DFT results

| compound | system | theory | remark | ¹¹⁵In C_Q [MHz] |
|---|---|---|---|---|
| low-density amorphous InGaZnO4 (4.75 g/cm³) | In atom (bonded to 5 O at 2.07 to 2.37 Å), no defects, quench #5 | r2SCAN with semicore states | such values missed their lab check, which had only other elements; a learned potential made the glass | 281 |